crystal  symmetry  case  method  result  lab value
LaPd3S4  Pm-3n  -  r2SCAN  magnetic moment 0.00 μ_B/atom  -
Ca2NiRh3  #166  (0001) facet  r2SCAN  hydrogen adsorption energy calculated with the r²SCAN functional -0.83 eV; ΔE_CO* (r2SCAN) -3.228 eV; E_ads(H) − E_ads(CO) (r²SCAN) 2.40 eV  -
Tc3Mn4Ga2  #2  -  r2SCAN  magnetic moment 0.00 μ_B/atom  -
BiHg4Se2Cl5  #14  (011) facet  r2SCAN+rVV10  electron affinity at the semilocal level 4.18 eV; semilocal ionisation potential IP = E_vac − E_V 6.74 eV  -
Sr14Sn3As12  #146  -  derived from HSE06, and from the study of doping limits (r2SCAN+rVV10, against HSE06's band edges)  energy span from the hole-doping limit to the electron-doping limit 1.37 eV  -
FeAlSi  #107  (100) facet  r2SCAN  r2SCAN E_ads(NH3, molecular) -0.86 eV  -
AlGeTe  #166  -  r2SCANh  magnetic moment 0.00 μ_B/atom  -
NaTl(SO4)2  #12  -  G₀W₀@r2SCAN  theoretical G0W0 band gap 4.91 eV  -
NaSr7Mg16O24  #8  -  PBE0  formation energy -2.64 eV atom⁻¹  -
MgAl2O4  P4122  -  r2SCAN  magnetic moment 0.00 μ_B/atom  -
rhombohedral NaNbO3  #161  -  HSEsol  theoretical VBM–CBM gap 4.23 eV  NaNbO3 (Pbcm): band gap = 3.4 eV (photoconductivity)
BiAl7V24O72  #2  -  r2SCAN  cell volume per atom 14.9 Å^3/atom  -